Crystal  Space group  System  Theory  Remark  Result
amorphous HfO2 with 6.7 OH per nm²  -  tetrakis(tert-butoxo)hafnium adsorbed on a full inhibitor layer of bis(dimethylamino)dimethylsilane (bound by SiMe2(NMe2)2 + H* → SiC4H12N* + C2H7N; 1.7 per nm²), 1.19 nm² cell  r²SCAN+rVV10  not checked against measurements; crowded by its periodic images; one patch of a glass that a learned potential made  adsorption energy for molecular (undissociated) adsorption, negative if favourable -1.17 eV
Si_Hf in the Ti₃AlC(001)/m-HfO₂(001)/Ti₃AlC(001) stack  -  site 2.9 Å from the electrode's outer plane (interface 1), 6 O neighbours, 7.5×10¹³ /cm²  HSE06  one site in one model; run without spin  defect-to-electrode electron transfer (Bader charge analysis) 0.10; net atomic charge of Si from Bader analysis 3.29 e
initially bare NiO(100), after replacing 0.7 O per nm² by 2 Cl each  -  lateral cell area of 1.38 nm²  RPBE//r²SCAN+rVV10  -  shift of the vacuum level from the unmodified surface, relative to the potential deep in the slab 0.70 eV
CoSi₂  Fm3̄m  chromium interstitial defect  GGA-PBEsol  -  local magnetic moment of the Cr defect atom, positive when parallel to the cell's total moment 1.07 Bohr magnetons
reaction Sc(Cp)* → Sc(cyclo[CCHCHCHCH])* + H* on Sc/Si-terminated ScSi(010) (axes c < a < b)  -  -  harmonic transition-state theory on r²SCAN+rVV10//rev-vdW-DF2  the same calculation in rev-vdW-DF2 missed its lab check on barriers; the program warned about an electronic state  log10 of the forward rate coefficient in s⁻¹ at 200 °C 4.6; log10 of the forward rate coefficient in s⁻¹ at 300 °C 6.1; log10 of the forward rate coefficient in s⁻¹ at 400 °C 7.1; log10 of the backward rate constant in site⁻¹ s⁻¹ at 300 °C and unit coverages 3.7
amorphous InGaZnO₄ with one O atom replaced by F  -  original O coordination: 1 Zn at 1.97 Å, 1 Ga at 2.01 Å, 2 In at 2.11 and 2.54 Å, electron chemical potential at the CBM, referred to half a molecule each of F₂ and O₂  HISS  a learned potential made the glass; not checked against measurements; one site in one model; includes a lasting rearrangement of the glass; a lower form of another sort isn't counted  defect formation energy, q = -1 0.24 eV
bare TiN(100)  -  reaction MoO2Cl2 → MoO2Cl* + Cl* at a full inhibitor layer of benzotriazole (bound by benzotriazole → C6H4N3* + ½ H2; 5.0 per nm²), 1.78 nm² cell  optB88-vdW//r²SCAN+rVV10  not checked against measurements  reaction energy from the separated reactants to the adsorbed products 0.70 eV
gaseous Mo(OH)⁻  -  quintet, anion of: hydroxomolybdenum  r²SCAN-D4//ωB97X-D3(BJ)  -  spin-state splitting Eel(septet) − Eel(quintet) 0.08 eV
surface dissociation step N₂(ad) → 2 N(ad) on iridium(211) with a pre-existing fluorine coverage of 11.0 atoms per nm²  -  simulation cell of 1.09 nm² in the surface plane  r²SCAN+rVV10//rev-vdW-DF2  the same calculation in rev-vdW-DF2 missed its lab check on clean surfaces' barriers; the layer rearranges into a higher form than its reference, and a lower one may exist; the barrier may be too high, as the path starts above the reactants' lowest state  activation energy from the adsorbed reactant 2.05 eV; reverse activation barrier from the separately adsorbed products 0.24 eV
O dangling bond (backed by one Si) near the interface of SiO2 on the polar faces of 4H-SiC  -  3.3 Å into the amorphous SiO2 from interface 1, the Si face, (0001), of 4H-SiC against SiO2, total charge 0, reaction: O-H → bare O + H on a nearby anion  HISS + transition-state theory with a kT/h prefactor  one path at one site in one model; not checked against measurements  log10 of the ZPE-corrected forward rate constant in s⁻¹ at 125 °C -21.5; log10 of the ZPE-corrected forward rate constant in s⁻¹ at 400 °C -7.2
substitutional antimony impurity on a host site 2.2 Å below the stepped (211) face of rhodium  -  -  rev-vdW-DF2  this method missed its lab check on pure metals  substitutional impurity formation energy (μ_Sb set by gaseous SbH₃ minus 3/2 H₂, μ_Rh by bulk solid Rh) -1.98 eV; energy of segregation from the corresponding site 4.5 Å deep to this site (negative if favorable) -0.39 eV
F-adsorbed Al(110) (θ = 6.7 F/nm², initially adsorbate-free surface)  -  lateral cell area of 0.90 nm²  rev-vdW-DF2//r²SCAN+rVV10  a rebuilt layer, which a real surface needn't reach; r2SCAN+rVV10 missed its lab check on level shifts  electron work function 5.20 eV; Δφ vs. the unmodified surface 0.94 eV
extra H atom at an interstitial site near the amorphous Al₂O₃/amorphous InGaZn₄O₇ interface  -  amorphous InGaZn₄O₇ layer, 4.4 Å away from interface 2, bonded to 1 oxygen when the charge is +1, and to 1 indium and 1 zinc when it is -1  HSE06  one site in one model; one charge is only metastable; the glass itself may hold the carrier; its depth differs with its charge; this method missed its lab check; includes rebonding  configuration-coordinate difference ΔQ between the +1 and -1 charge states 8.7 amu^½ Å
the aqueous equilibrium [Ga(H2O)6]³⁺ + C3H4N2 ⇌ [Ga(C3H4N2)(H2O)5]³⁺ + H2O  -  ligand, in any protonation state: imidazole  ωB97M-V/SMD//B3LYP-D4 with 12 explicit outer waters plus a DLPNO-CCSD(T) correction found without them  the same calculation in ωB97M-V/SMD missed its lab check; the method's mean absolute error on like measurements is 2.3 log units  log10 of the association constant at 25 °C 5.1
the reaction HCOOH* + F* → HCOO* + HF* on Mo(110) precovered with 10.7 F per nm²  -  1.12 nm² cell  rev-vdW-DF2  this method missed its lab check on clean surfaces' barriers; the layer has a lower arrangement that the search missed; the layer rearranges into a higher form than its reference, and a lower one may exist  transition-state destabilisation relative to the clean surface, both energies referenced to the gas (positive = less stable) 0.64 eV
CaPd3O4  Pm-3n  r2SCAN structure  r²SCAN + Boltzmann transport with a constant mean free path  this method missed its lab check; it has a gap, or nearly one, in some functional, so may be no metal; the bands' parts of the mean Hall coefficient nearly cancel, so unequal scattering could change even its sign  weak-field ordinary Hall coefficient at 295 K 0.709 ×10⁻¹⁰ m³/C
an O vacancy with added S near the interface of amorphous SiO2 on amorphous InGaZnO4  -  1.3 Å into the amorphous InGaZnO4 from interface 1  HISS  one site in one model; a metastable level in HSE06; the glass itself may hold the carrier; includes a wider rearrangement of the stack; the same calculation in HSE06 missed its lab check  thermodynamic transition level ε(+4/+3) relative to the valence band maximum of amorphous InGaZnO₄ 2.61 eV; thermodynamic transition level ε(+2/+1) relative to the valence band maximum of amorphous InGaZnO₄ 2.96 eV
α-quartz SiO₂  P3₂21  substitutional copper impurity at the silicon site, M_tot = 3 μ_B at q = 0, M_tot = 2 μ_B at q = -1  HISS + one-dimensional multiphonon theory with HSE06 coupling  from an extrapolated curve; near or past the s-wave limit, so it only shows fast capture; depends on where the coupling is taken; such values missed their lab check badly, and real capture can be far faster  direct NMP hole capture cross section, 300 K, charge state -1 2.2e-15 cm²
host O atom near the interface of a-Al₂O₃ on a-InGa₃Zn₂O₈  -  0.8 Å into the amorphous InGa3Zn2O8 from interface 2, total charge +1, reaction: O-H → H on another O, sought towards the channel's middle  HSE06 + transition-state theory with a kT/h prefactor  one path at one site in one model; an end point may not be fully relaxed; a higher saddle may be missing; not checked against measurements  log10 kr (s⁻¹, ZPE-corrected, T = 125 °C) 5.9; log10 kr (s⁻¹, ZPE-corrected, T = 400 °C) 9.0
the gas-phase dissociative ionization e⁻ + Hf(NMe2)3(NEtMe) → Hf(NMe2)2(NEtMe) + NMe2⁺ + 2 e⁻  -  -  B2GP-PLYP-D3(BJ)//ωB97X-D3(BJ)  not checked against measurements; a ground state's spin is unsure; the ion is taken intact, though it has a lower isomer  thermochemical threshold Eth(0 K) 13.03 eV
B-Ta₂O₅  C2/c  substitutional magnesium impurity at the tantalum site  r²SCAN  this charge state isn't settled  minimum Mg–O interatomic distance in charge state +1 2.00 Å; distance of the Mg atom from the lattice site, charge +1 0.29 Å; minimum Mg–O interatomic distance in charge state 0 1.99 Å; distance of the Mg atom from the lattice site, charge 0 0.37 Å; minimum Mg–O interatomic distance in charge state -2 2.00 Å; distance of the Mg atom from the lattice site, charge -2 0.11 Å
wurtzite GaN with Mg on 12.5% of the cation sites and Ti on 12.5% of the cation sites  -  stress-free, one quasi-random Ga36Mg6Ti6N48 cell, single domain  HSE06  not checked against measurements  piezoelectric coefficient e33 1.04 C/m2; piezoelectric coefficient e31 -0.40 C/m2; piezoelectric coefficient e15 -0.22 C/m2; clamped-film piezoelectric coefficient e31,f -0.76 C/m2
bare Mo(110) versus amorphous Si3N4 with 4.3 NH2 and 4.3 NH per nm²  -  initial uptake of MoCl5 after the inhibitor 3-hexyne (100 Pa; a layer with a one-molecule gap in each cell wherever it stays), precursor at 10 Pa  transition-state theory on rev-vdW-DF2//r²SCAN+rVV10 (no better than guessing on published processes)  this method missed its lab check on sticking probabilities; first steps on ideal surfaces, not a film's selectivity; one patch of a glass that a learned potential made; the limits are for a further step that takes 1 s or no time; the slab has a lower form; this approach missed its lab check on selectivity; uptake on Mo(110) may be too high; uptake on Si3N4 may be too high  lower limit of log_10[R_uptake(Mo(110))/R_uptake(Si₃N₄)] at 550 °C 0.4; log10(uptake rate on Mo(110) / uptake rate on Si₃N₄) at 550 °C, upper limit 1.4
diffusion of the As interstitial or interstitialcy along the Σ5 (310)[001] symmetric tilt grain boundary in diamond-cubic Si  -  charge state of the defect: 0  r²SCAN  not checked against measurements  [001] migration barrier 0.87 eV; [13̄0] migration barrier 0.74 eV; migration barrier along the easiest direction, referenced to bulk 0.58 eV; migration barrier in the easiest direction minus the bulk's, plus the segregation energy -0.96 eV